ordered Ta0.5Nb0.5WSe3S [#6] by r2SCAN+rVV10 (remark: doubtful: it includes the strain energy of another functional's geometry) => energy of mixing from TaNbW2Se8 and TaNbW2S8 in the Pmm2 structure 0.939 meV/atom